At the r2SCAN+rVV10 level, a polar o-phase (Pca21) Hf0.5Zr0.5O2 (011) film with 8 layers of metal ions and vacuum on both sides (c as polar axis, alternating Hf and Zr planes, at -3% biaxial strain, positive face terminated by 1 OH⁻ and negative face by 1 H⁺ per cell of 35 Å²) (remark: not checked against measurements; it may have no barrier to the lower form; only metastable) shows a projection of the mid-slab polar displacement onto its bulk direction, normalized by the bulk magnitude of 81 % and an in-plane polar displacement of cations relative to anions at the film centre (magnitude) of 0.114 angstrom.